r²SCAN+rVV10 run on SnLi in Fd-3m finished: net magnetization = 0.00 μ_B/atom
DFT (r2SCAN) run on WTi3C4 in Pm-3m finished: net magnetization = 0.00 μ_B/atom
r²SCAN+rVV10 run on Sr3In8Sn3 in Immm finished: net magnetization = 0.00 μ_B/atom
r²SCAN+U run on lambda-MnO2 finished: net magnetization = 1.00 μ_B/atom
DFT (r2SCAN) run on AuPdSb2 in P-3m1 finished: net magnetization = 0.00 μ_B/atom
DFT (r2SCAN) run on Co8NbHf2Sc in R3m finished: net magnetization = 0.71 μ_B/atom
r²SCAN+rVV10 run on Ta2AlSe6 in C2/m finished: net magnetization = 0.00 μ_B/atom
DFT (r2SCAN) run on Al2ZnNi5 in Cmmm finished: net magnetization = 0.00 μ_B/atom
r²SCAN+rVV10 run on InY3O6 in Ia-3 finished: net magnetization = 0.00 μ_B/atom
DFT (r2SCAN) run on Nb2Zn3Al in R-3m finished: net magnetization = 0.00 μ_B/atom
DFT (r2SCAN) run on LaAsO4 in I41/amd finished: net magnetization = 0.00 μ_B/atom
DFT (r2SCAN) run on Ta10Al6B in P-31m finished: net magnetization = 0.00 μ_B/atom